{"formula": "SbGa₃Se₄TeS", "sg": "Cm", "xc": "optB86b-vdW", "remark": "doubtful: it includes the strain energy of another functional's geometry", "excess enthalpy over a mechanical mixture of Cm SbGa₃Se₄Te₂ and Cm SbGa₃Se₄S₂ [meV/atom]": 19.46}